tetragonal intermetallic MgZr5In4 (P4/mmm, no. 123)
functional: r2SCAN
interband contribution to ε_2 at 0.5 eV: 54
interband contribution to ε_2 at 0.75 eV: 32
interband contribution to ε_2 at 1 eV: 25
interband contribution to ε_2 at 1.25 eV: 18
interband contribution to ε_2 at 1.5 eV: 16
interband contribution to ε_2 at 2 eV: 15

rhombohedral intermetallic Hf3Ni8Cu (R3m, no. 160)
functional: r2SCAN
interband contribution to ε_2 at 3 eV: 14
interband contribution to ε_2 at 5 eV: 8.2

orthorhombic intermetallic Th2Cd3Sn3 (Pmmm, no. 47)
functional: r2SCAN
interband contribution to ε_2 at 0.5 eV: 100
interband contribution to ε_2 at 0.75 eV: 52
interband contribution to ε_2 at 1 eV: 39
interband contribution to ε_2 at 1.25 eV: 29
interband contribution to ε_2 at 1.5 eV: 22
interband contribution to ε_2 at 2 eV: 17

cubic Sr2FeGeO6 (Fm-3m, no. 225)
functional: r2SCAN+U
interband contribution to ε_2 at 3 eV: 3.4
interband contribution to ε_2 at 5 eV: 0.67

cubic intermetallic La3Ni6Ga2 (Im-3m, no. 229)
functional: r2SCAN
interband contribution to ε_2 at 3 eV: 13
interband contribution to ε_2 at 5 eV: 7.7

orthorhombic intermetallic Zr6CuZn5 (Immm, no. 71)
functional: r2SCAN
interband contribution to ε_2 at 3 eV: 17
interband contribution to ε_2 at 5 eV: 6.8

monoclinic intermetallic Sr2Ca3Ag2 (C2/m, no. 12)
functional: r2SCAN
interband contribution to ε_2 at 3 eV: 2.1
interband contribution to ε_2 at 5 eV: 2.1

tetragonal intermetallic EuAg4In8 (I4/mmm, no. 139)
functional: r2SCAN
interband contribution to ε_2 at 0.5 eV: 97
interband contribution to ε_2 at 0.75 eV: 92
interband contribution to ε_2 at 1 eV: 80
interband contribution to ε_2 at 1.25 eV: 61
interband contribution to ε_2 at 1.5 eV: 42
interband contribution to ε_2 at 2 eV: 24

tetragonal intermetallic HfRh4Ga3 (P4/mmm, no. 123)
functional: r2SCAN
interband contribution to ε_2 at 3 eV: 18
interband contribution to ε_2 at 5 eV: 11

rhombohedral ordered Sr0.25Ca0.75Pt2 (R3m, no. 160)
functional: r2SCAN
interband contribution to ε_2 at 0.5 eV: 59
interband contribution to ε_2 at 0.75 eV: 29
interband contribution to ε_2 at 1 eV: 24
interband contribution to ε_2 at 1.25 eV: 26
interband contribution to ε_2 at 1.5 eV: 33
interband contribution to ε_2 at 2 eV: 16

Pd3In2Bi2 (R-3m)
functional: r2SCAN+rVV10
interband contribution to ε_2 at 0.5 eV: 62
interband contribution to ε_2 at 0.75 eV: 48
interband contribution to ε_2 at 1 eV: 40
interband contribution to ε_2 at 1.25 eV: 33
interband contribution to ε_2 at 1.5 eV: 18
interband contribution to ε_2 at 2 eV: 16

tetragonal intermetallic BaAg5Cd (I-4m2, no. 119)
functional: r2SCAN
interband contribution to ε_2 at 0.5 eV: 56
interband contribution to ε_2 at 0.75 eV: 40
interband contribution to ε_2 at 1 eV: 34
interband contribution to ε_2 at 1.25 eV: 29
interband contribution to ε_2 at 1.5 eV: 31
interband contribution to ε_2 at 2 eV: 10

tetragonal intermetallic CaAu2Ga2 (I4/mmm, no. 139)
functional: r2SCAN
interband contribution to ε_2 at 0.5 eV: 53
interband contribution to ε_2 at 0.75 eV: 33
interband contribution to ε_2 at 1 eV: 23
interband contribution to ε_2 at 1.25 eV: 23
interband contribution to ε_2 at 1.5 eV: 21
interband contribution to ε_2 at 2 eV: 14

tetragonal BaCuTe2S4 (I-42m, no. 121)
functional: r2SCAN
interband contribution to ε_2 at 0.5 eV: 14
interband contribution to ε_2 at 0.75 eV: 19
interband contribution to ε_2 at 1 eV: 36
interband contribution to ε_2 at 1.25 eV: 22
interband contribution to ε_2 at 1.5 eV: 12
interband contribution to ε_2 at 2 eV: 6.0

orthorhombic intermetallic Sr2Rh5Zn5 (Pmmm, no. 47)
functional: r2SCAN
interband contribution to ε_2 at 0.5 eV: 56
interband contribution to ε_2 at 0.75 eV: 51
interband contribution to ε_2 at 1 eV: 44
interband contribution to ε_2 at 1.25 eV: 34
interband contribution to ε_2 at 1.5 eV: 27
interband contribution to ε_2 at 2 eV: 17

orthorhombic intermetallic BaInSn (Imm2, no. 44)
functional: r2SCAN
interband contribution to ε_2 at 0.5 eV: 20
interband contribution to ε_2 at 0.75 eV: 19
interband contribution to ε_2 at 1 eV: 19
interband contribution to ε_2 at 1.25 eV: 25
interband contribution to ε_2 at 1.5 eV: 27
interband contribution to ε_2 at 2 eV: 21